DFT results

When monoclinic P1 Se3 Th1 Y1 in P2_1/m is calculated with r2SCAN+rVV10, the modulus of elasticity in shear is 42 GPa and the modulus of elasticity in tension is 107 GPa.